Calculated properties

r²SCAN+rVV10 predicts that the (100) surface of CaRh2Al2 (P4/mbm) (11.1 Å film) (remark: doubtful: it includes the strain energy of another functional's geometry) has a surface energy of 2.07 J/m².

HSEsol+SOC predicts that the (100) surface plane of marcasite-type RuN<sub>2</sub> (6.1 Å film) (remark: doubtful: it includes the strain energy of another functional's geometry) has a surface energy of 3.15 J/m².

HSE12s gives the (101) surface of ScHf4Rh5 (P4/mmm) (12.6 Å film) (remark: doubtful: it includes the strain energy of another functional's geometry) a surface energy of 2.07 J/m².

DFT (PBEsol) predicts that the (010) surface plane of double perovskite La<sub>2</sub>LiSbO<sub>6</sub> (8.6 Å film) has a surface energy of 1.16 J/m².

PET-MAD-S 1.6+D3(BJ) (machine-learned potential) gives the (100) surface plane of NbFr<sub>2</sub>SeBr<sub>5</sub> (I4mm) (7.6 Å film) a surface energy of 0.26 J/m².

SCAN+rVV10 predicts that the (110) surface plane of IrMo (P4/mmm) (9.7 Å film) has a surface energy of 3.86 J/m².

DFT (PBEsol) gives the (100) surface plane of CdPb<sub>2</sub>S<sub>3</sub> (Immm) (8.0 Å film) a surface energy of 0.46 J/m².

r2SCAN meta-GGA predicts that the (001) surface plane of Al<sub>2</sub>Ir (Cmcm) (23.1 Å film) has a surface energy of 1.83 J/m².

DFT (PBEsol) predicts that the (100) surface plane of Sc<sub>4</sub>YN<sub>5</sub> (I4/m) (7.2 Å film) has a surface energy of 1.69 J/m².

DFT (PBEsol) predicts that the (110) surface of HfTi4C2N3 (I4mm) (4.3 Å film) has a surface energy of 1.76 J/m².

r2SCAN meta-GGA predicts that the (100) surface plane of AlGa<sub>2</sub>N<sub>2</sub>As (Imm2) (5.1 Å film) has a surface energy of 1.23 J/m².

optB88-vdW gives the (100) surface plane of ZnRuBaP (P4/nmm) (5.9 Å film) (remark: doubtful: it includes the strain energy of another functional's geometry) a surface energy of 0.99 J/m².

MS0 predicts that the (001) surface plane of ZnAgHf (P4/nmm) (10.7 Å film) (remark: doubtful: it includes the strain energy of another functional's geometry) has a surface energy of 2.51 J/m².

EAM (force field) gives the (100) surface plane of NiCo<sub>3</sub> (I4/mmm) (7.0 Å film) a surface energy of 2.04 J/m².

SevenNet-l3i5 (machine-learned potential) gives the (100) surface plane of ZnAuSrSi<sub>2</sub> (I-4m2) (8.5 Å film) a surface energy of 0.59 J/m².

vdW-DF3-opt2 predicts that the (11-20) surface plane of Au<sub>2</sub>InSb (R-3m) (10.4 Å film) (remark: doubtful: it includes the strain energy of another functional's geometry) has a surface energy of 0.76 J/m².

DFT (PBEsol) predicts that the (110) surface plane of Ni<sub>2</sub>Pt<sub>3</sub>Co<sub>2</sub>Fe (P4mm) (7.6 Å film) has a surface energy of 2.48 J/m².

Stillinger-Weber (force field) predicts that the (100) surface plane of ZnHg<sub>2</sub>S<sub>3</sub> (Cmc2<sub>1</sub>) (12.1 Å film) has a surface energy of 0.69 J/m².

r2SCAN meta-GGA predicts that the (100) surface plane of Al<sub>3</sub>Rh<sub>7</sub> (C2/m) (12.8 Å film) has a surface energy of 2.27 J/m².

DFT-LDA gives the (110) surface plane of CaLi<sub>2</sub>Ge (Fm-3m) (9.3 Å film) a surface energy of 0.91 J/m².

PET-MAD-S 1.6 (machine-learned potential) gives the (010) surface of Ba3Ge4 (Immm) (12.4 Å film) a surface energy of 0.91 J/m².

rMS-RPBEl predicts that the (100) surface plane of OsLaGe<sub>3</sub> (I4mm) (17.7 Å film) (remark: doubtful: it includes the strain energy of another functional's geometry) has a surface energy of 1.20 J/m².

MACE-MPA-0 (machine-learned potential) predicts that the (010) surface of Fe2Hf3Si4 (C2/m) (7.8 Å film) has a surface energy of 2.05 J/m².

HISS predicts that the (100) surface plane of BeGeN<sub>2</sub> (Pna2<sub>1</sub>) (5.1 Å film) (remark: doubtful: it includes the strain energy of another functional's geometry) has a surface energy of 1.89 J/m².

r²SCAN+D3(BJ)+SOC predicts that the (0001) surface plane of D024 Pt<sub>3</sub>Zr (P6<sub>3</sub>/mmc) (20.8 Å film) (remark: doubtful: it includes the strain energy of another functional's geometry) has a surface energy of 2.52 J/m².

PET-OMAD-S (machine-learned potential) predicts that the (100) surface plane of BiCaLi (Pnma) (11.5 Å film) (remark: doubtful: the cell isn't fully relaxed) has a surface energy of 0.86 J/m².

MACE-MPA-0+D3(BJ) (machine-learned potential) gives the (100) surface plane of SnRbCl<sub>3</sub> (P2<sub>1</sub>/m) (5.5 Å film) a surface energy of 0.19 J/m².

DFT (PBEsol) gives SrGaAlSe₄(100) (P4/nbm) (11.5 Å slab) a surface energy of 0.26 J/m².

MACE-MPA-0 (machine-learned potential) predicts that the (110) surface of Ru2CoNi2Al5 (P4mm) (8.3 Å film) has a surface energy of 1.92 J/m².

r²SCAN+D3(BJ) gives the (11-20) surface plane of VTi<sub>3</sub>CN<sub>3</sub> (R3m) (5.9 Å film) (remark: doubtful: it includes the strain energy of another functional's geometry) a surface energy of 3.50 J/m².

r2SCAN meta-GGA predicts that the (010) surface plane of NbTa<sub>2</sub>AsP<sub>2</sub> (Amm2) (5.0 Å film) has a surface energy of 2.42 J/m².

HSE06 hybrid DFT gives the (101) surface of Sc5Ru4In (P4/mmm) (9.4 Å film) (remark: doubtful: it includes the strain energy of another functional's geometry) a surface energy of 2.07 J/m².